DFT results

formula; space group; system; method; result
orthorhombic W2SSe3; Pmn2_1, orthorhombic; (001)-plane biaxial strain: -2.25%; PBE+D3(BJ); "largest W–ligand distance in the first coordination shell 2.527 Å; relative change in the (001) interplanar spacing 0.880 %"
hexagonal Li8GeO6; P6_3cm, hexagonal; -; PET-OMat-S (machine-learned potential); "stiffness matrix element C44 57.25 GPa; ν_VRH 0.220; polycrystalline longitudinal sound velocity 7.405 km/s; shear sound speed (polycrystalline) 4.439 km/s; Θ_D (elastic) 689.1 K"